Computed values

As substituting for Si at the Σ5 (310)[001] symmetric tilt grain boundary in diamond-cubic Si, most stable site, charge 0, one solute atom per 0.94 nm² | r2SCAN (remark: a carrier is delocalized, so it depends on the cell's size) | shortest As-Si distance from the solute: 2.39 Å | Voronoi volume of the As solute: 21.8 Å³